DFT results

* thermal ALD of Ru on Ru(0001) using RuOF4 and H2, doses: 10 Pa for 2 s then 100 Pa for 10 s, with 5 s purges: a mean-field microkinetic model on optB88-vdW//rev-vdW-DF2 (worse than guessing on published processes) (remark: this model missed its lab check; self-limited growth) net number of Ru atoms deposited per unit area per cycle at 400 °C 0.69 atoms/nm²
* [RuCl2(CO)3]2–purge–SiH2Cl2–purge sequence for thermal atomic layer deposition of RuSi on RuSi(110) (CsCl prototype, Ru/Si surface termination), doses: 10 Pa for 2 s then 100 Pa for 10 s, with 5 s purges: a mean-field microkinetic model on RPBE//rev-vdW-DF2 (worse than guessing on published processes) (remark: this model missed its lab check; growth from the precursor alone may be false; the model has no sink for the precursor's carbon, so any that stays limits growth; some by-products' volatility is assumed; self-limited growth, off the film's composition; the amount may depend on the film's assumed reach) net number of Ru atoms deposited per unit area per cycle at 200 °C 12 atoms/nm², net number of Si atoms deposited per unit area per cycle at 200 °C 19 atoms/nm², net number of Ru atoms deposited per unit area per cycle at 300 °C 13 atoms/nm², net number of Si atoms deposited per unit area per cycle at 300 °C 20 atoms/nm²